Task: estimate the PBEsol result for LiCaCu2As2 (P-3m1).
Answer: twice the first moment of the Eliashberg function α²F(ω) 96 meV², ω_ln 13.6 meV and B_c(0 K) 0 mT

Q: What does PBEsol give for MgHfSb (I4/mmm)?
A: The twice the first moment of the Eliashberg function α²F(ω) is 57 meV² and the ω_ln is 13.3 meV.

Task: estimate the PBEsol result for Li4Si2H (Cmmm).
Answer: twice the first moment of the Eliashberg function α²F(ω) 422 meV² and ω_ln 29.6 meV

Task: estimate the r²SCAN result for CsCl-type TiOs.
Answer: twice the first moment of the Eliashberg function α²F(ω) 69 meV² and Allen-Dynes logarithmic average frequency ω_ln calculated with the r2SCAN functional 25.1 meV

Q: What does PBEsol give for HfSiS (P4/nmm)?
A: The twice the first moment of the Eliashberg function α²F(ω) is 151 meV² and the ω_ln is 26.3 meV.

Q: What does PBEsol give for D019 MgCd3 (P63/mmc)?
A: The twice the first moment of the Eliashberg function α²F(ω) is 59 meV² and the ω_ln is 9.1 meV.

Q: What does PBEsol give for BaOs2P2 (I4/mmm)?
A: The twice the first moment of the Eliashberg function α²F(ω) is 144 meV² and the ω_ln is 14.1 meV.

Task: estimate the PBEsol result for Au5Cd (R32).
Answer: twice the first moment of the Eliashberg function α²F(ω) 25 meV² and ω_ln 8.5 meV

Task: estimate the PBEsol result for Pd5GaI2 (I4/mmm).
Answer: twice the first moment of the Eliashberg function α²F(ω) 27 meV² and ω_ln 7.8 meV

Q: What does PBEsol give for Ba2Pt (R-3m)?
A: The twice the first moment of the Eliashberg function α²F(ω) is 9 meV² and the ω_ln is 6.4 meV.

Task: estimate the PBEsol result for NbCd3 (Pm-3m).
Answer: twice the first moment of the Eliashberg function α²F(ω) 41 meV² and ω_ln 15.0 meV

Q: What does PBEsol give for Lu3S4 (I4/mmm)?
A: The twice the first moment of the Eliashberg function α²F(ω) is 133 meV² and the ω_ln is 17.2 meV.